{"formula": "bare (1̄11) surface of monoclinic ZrO₂", "case": "surface Zr atom (bonded to 6 O, and to O of the adsorbate; 1.4 Å below the adsorbate-free surface's top heavy atom; one of 3 alike) beside intact adsorbed Mo(CO)6, surface coverage 0.75 nm⁻²", "xc": "r2SCAN ΔSCF on r2SCAN+rVV10 geometries", "remark": "its lab check passed, but had no case like this; its calibration, in a metal, may not carry over; less sure, as electrons probably drifted into a level that the hole pulls down; less sure for a transition metal in a compound", "Zr 3d5/2 BE (vs. E_vac of the adsorbate-free surface, one-point calibration to experiment) [eV]": 186.74}
{"formula": "non-crystalline SiO₂ carrying 4.1 Si-CH₃ terminations per nm² of surface", "case": "Zr atom (in Cl3Zr; bonded to 3 Cl, and to O of the surface) of reacted ZrCl4 (split into Cl3Zr (on O) and Cl (on Si)), surface coverage 0.69 nm⁻²", "xc": "r2SCAN ΔSCF on r2SCAN+rVV10 geometries", "remark": "its lab check passed, but had no case like this; one small patch, and a learned potential made the glass; its calibration, in a metal, may not carry over; other products may be lower; less sure for a transition metal in a compound", "Zr 3d5/2 BE (vs. E_vac of the adsorbate-free surface, one-point calibration to experiment) [eV]": 187.87}